Within r2SCAN+rVV10, rhombohedral RbSmSe2 (10-14)/tetragonal InGaAs2 (100) [zincblende (110)] is found to have an interfacial work of separation of 0.59 J/m², a shortest nearest-neighbour distance across the interface of 2.73 angstrom and an interface dipole of -1.19 eV. monolayer MoSSe (S side down) on Ti(10-11) was studied in r2SCAN+rVV10 with HSE06 band edges (remark: the sheet didn't stay whole; this method failed a lab check: a barrier's change between two contacts, against spectra), where its electron Schottky barrier equals 0.937 eV and its hole Schottky barrier equals 1.01 eV. Within HSE06 with spin–orbit coupling, the AlAs/Zn0.5Mg0.5S0.875Te0.125 interface (substrate: Ge(110)) is found to have a valence-band edge of the first layer above that of the second layer of 0.963 eV, a calculated band gap of the first layer of 1.967 eV and a calculated band gap of the second layer of 3.019 eV. Within r2SCAN+rVV10 with HSE06 band edges, a ZrNBr/PtSSe van der Waals heterostructure (remark: this method failed a lab check: barrier for holes) is found to have a valence-band edge of the bottom layer above that of the top layer of 1.025 eV. a cubic LaS (100)/monoclinic As2S3 (010) stack was studied in r2SCAN+rVV10 with HSE06 band edges (remark: this method failed a lab check: a barrier's change between two metals on one substrate), where its electron Schottky barrier equals 1.58 eV and its hole Schottky barrier equals 1.12 eV. Within r2SCAN+rVV10, R3m NiS(10-11) on P63/mmc Na3P(10-10) is found to have a shortest nearest-neighbour distance across the interface of 2.16 angstrom and an interface dipole of 2.88 eV. Within r2SCAN+rVV10, cubic MgCu2 (110)/hexagonal NbAu2 (10-11) is found to have an interfacial work of separation of 2.97 J/m², a shortest nearest-neighbour distance across the interface of 2.41 angstrom and a Φ(film) − Φ(substrate) of -0.70 eV. Within r2SCAN+rVV10, monoclinic MoO2 (010)/cubic YSe (100) is found to have an interfacial work of separation of 2.02 J/m², a shortest nearest-neighbour distance across the interface of 2.04 angstrom and a Φ(film) − Φ(substrate) of 3.38 eV. Within r2SCAN+rVV10 with HSE06 band edges, a monoclinic CaGa4O7 (20-1)/trigonal BaMg2P2 (0001) stack is found to have a valence-band edge of the film above that of the substrate of -3.17 eV and a conduction-band edge of the film above that of the substrate of -0.44 eV. crystalline HfWC2 on an Al2O3 substrate, with 2 O/nm² at the interface was studied in DFT-r2SCAN (remark: a learned potential made the glass), where its vacuum work function of the separated metal slab equals 5.159 eV and its unrelaxed work of separation equals 2.717 J/m². orthorhombic Te2SO7 (010)/orthorhombic TlF3 (010) was studied in r2SCAN+rVV10, where its interfacial work of separation equals 0.22 J/m², its shortest nearest-neighbour distance across the interface equals 2.56 angstrom and its interface dipole equals -0.71 eV. Within HSE06 with spin–orbit coupling, the Ge/Al0.1875Ga0.8125As0.75P0.25 interface (substrate: Ge(110)) (remark: this method failed a lab check: barrier for electrons) is found to have a conduction-band edge of the second layer above that of the first layer of 0.204 eV. P63/mmc Zr(10-10) on Fm-3m LiCl(100) was studied in r2SCAN+rVV10 (remark: this method failed a lab check: work of separation), where its interfacial work of separation equals 0.57 J/m². Within r2SCAN+rVV10 with dielectric-dependent hybrid r2SCAN band edges, a cubic CuI (100)/tetragonal CuAlTe2 (001) stack, lattice match 3 (remark: not checked against measurements) is found to have a valence-band edge of the film above that of the substrate of -0.16 eV and a conduction-band edge of the film above that of the substrate of 0.55 eV. a hexagonal WSe2 (0001)/orthorhombic Au2O3 (100) stack was studied in r2SCAN+rVV10 with HSE06 band edges, where its valence-band edge of the film above that of the substrate equals 1.53 eV and its conduction-band edge of the film above that of the substrate equals 0.44 eV. an InSe (0001) [P63/mmc]/rhombohedral Sr3V2O8 (0001) stack was studied in r2SCAN+rVV10 with HSE06 band edges, where its valence-band edge of the film above that of the substrate equals 0.04 eV and its conduction-band edge of the film above that of the substrate equals -4.07 eV. Within r2SCAN+rVV10, cubic GaAs (110)/tetragonal ZnGeAs2 (110) is found to have an interfacial work of separation of 1.68 J/m², a smallest atom-to-atom distance between the two slabs of 2.41 angstrom and an interface dipole of -0.08 eV. Within r2SCAN with HSE06 band edges, Ni2Si on Si(110), with segregated Al (remark: this method failed its lab check) is found to have an electron Schottky barrier of 0.41 eV and a hole Schottky barrier of 0.70 eV. Within r2SCAN+rVV10, orthorhombic AlGaN2 (010) [wurtzite (10-10)]/hexagonal BeO (10-10) is found to have an interfacial work of separation of 1.00 J/m², a shortest nearest-neighbour distance across the interface of 1.77 angstrom and an interface dipole of 0.08 eV. an orthorhombic CuSe2 (101)/rhombohedral Ag3AsS3 (11-20) stack was studied in r2SCAN+rVV10 with HSE06 band edges (remark: this method failed a lab check: a barrier's change between two metals on one substrate), where its electron Schottky barrier equals 1.59 eV and its hole Schottky barrier equals 0.19 eV. a ZrC/CdS (0001) Schottky contact was studied in DFT-r2SCAN, where its γ_int equals -0.57 J/m². Within r2SCAN+rVV10, Ir(111) on ZrO2(110) (polar orthorhombic hafnia structure) is found to have a vertical distance across the interface of 2.08 angstrom. cubic TiRu (111)/monoclinic AlGa3N4 (010) [wurtzite (11-20)] was studied in r2SCAN+rVV10 (remark: this method failed a lab check: work of separation), where its interfacial work of separation equals 3.29 J/m². hexagonal YB2 (10-10)/hexagonal InGaO3 (0001) was studied in r2SCAN+rVV10 (remark: this method failed a lab check: work of separation), where its interfacial work of separation equals 2.98 J/m².